{"compound": "AlF/Rh(100)", "system": "1.16 nm² cell", "method": "r2SCAN+rVV10//rev-vdW-DF2", "remark": "not checked against measurements; lies above a mixture of thinner and denser layers in rev-vdW-DF2", "adsorption energy per adsorbate averaged over the adlayer, 5.2 per square nanometre, negative if bound [eV]": -4.52}